Formula; Symmetry; System; Method; Remark; Result
aqueous half-reaction [CrO3F]⁻ + 2 H2O + 3 H⁺ + 3 e⁻ ⇌ [CrF(OH)3(H2O)2]⁻; -; -; r2SCAN-D4/SMD//B3LYP-D4 with no outer waters; "the same calculation in ωB97M-V/SMD missed its lab check; the method's mean absolute error on like measurements is 0.26 V"; E°_red (vs. SHE) 0.45 V
amorphous InGaZnO4 of low density (4.75 g/cm³); -; "O atom (bonded to 1 In, 1 Ga and 1 Zn; 2.50 Å from the defect) at interstitial H (charge +1; as a hydroxyl; nearest metals Zn at 2.4 Å, In at 2.5 Å, Zn at 2.8 Å, Zn at 2.9 Å and Ga at 3.2 Å)"; HSE06 on r2SCAN geometries; "such values missed their lab check; a learned potential made the glass; includes a lasting rearrangement of the glass"; ¹⁷O quadrupole coupling C_Q (eQV_zz/h) 4.75 MHz
C2H2 adsorbed on Ni-terminated δ-Ni2Si(100) (axes b < a < c); -; -; rev-vdW-DF2; this method missed its lab check on binding energies; "harmonic-oscillator adsorption free energy at 10 Pa, 200 °C -0.81 eV; harmonic-oscillator adsorption free energy at 10 Pa, 300 °C -0.55 eV; harmonic-oscillator adsorption free energy at 10 Pa, 400 °C -0.29 eV"
MoSi2; I4/mmm; randomly placed Ge atoms on Si sites, 3.2 per 100 lattice sites, or 5% of the Si sites; r2SCAN on PBEsol geometries; -; "approx. Mo share of PDOS(E_F) 84 %; approx. Si share of PDOS(E_F) 14 %; approx. Ge share of PDOS(E_F) 1 %"